θ-aluminum oxide, neutral Li interstitial, 30-atom cell, Al-rich
functional: r2SCAN+D3(BJ)-ATM
remark: doubtful: it includes the strain energy of another functional's geometry
formation energy: 3.33 eV

Ta$_2$W$_2$GeSi$_7$ [No. 8], neutral vacancy on the Si sublattice (site 4 of 7), 36-atom cell, from the pure elements
functional: DFT-PBEsol
formation energy: 2.85 eV

HfSiO$_4$ (hafnium silicate) [No. 216], (110) surface, 11.7 Å film
functional: PBE0@PBE
electron affinity: 3.80 eV

GaBSb$_2$ [No. 160], (11$\bar{2}$0) surface, 8.0 Å film
functional: DFT-PBEsol
theoretical band gap: 0.28 eV

HfSe2 [P63/mmc], sheet, 4 layers
functional: PBE+D3(BJ)
electron affinity: 5.64 eV

MgAgLuB$_6$ (magnesium silver lutetium boride) [No. 38]
functional: DFT-PBEsol
mean distance from Ag to its 12 nearest neighbours: 2.552 Å

alpha-MgH2 [P42/mnm]
functional: DFT-r2SCAN
bulk modulus: 54 GPa
lab value: bulk modulus 45 GPa (TiO2 type)

fcc cobalt, (110) surface, 6.2 Å film
functional: DFT-PBEsol
remark: doubtful: it includes the strain energy of another functional's geometry
surface energy: 2.88 J/m2
lab value: Co (Fm-3m): mean surface energy 2.282 J/m² (high temperature, near melting point)

LiNH2O3 [P21/c], sheet, 2 layers
functional: rev-vdW-DF2
electron affinity: 3.38 eV

Ge$_3$Sb$_2$SeS$_2$Te$_3$ [No. 8]
functional: DFT-PBEsol
remark: doubtful: the gap is so narrow that the bands may be crossed or inverted
theoretical band gap: 0.11 eV

Ba3HfTi2O9 [Cmm2]
functional: optB88-vdW
theoretical widest gap near the Fermi level: 2.221 eV
theoretical gap between filled and empty levels: 2.221 eV

YSc2N3 [P2/m], C substituting for N (site 4 of 4), 1 in 12
functional: DFT-r2SCAN
lattice constant a: 5.710 Å
lattice constant b: 3.300 Å
lattice constant c: 8.085 Å
mean distance from the doped site to its 6 nearest neighbours: 2.344 Å
change in volume per atom: 0.921 %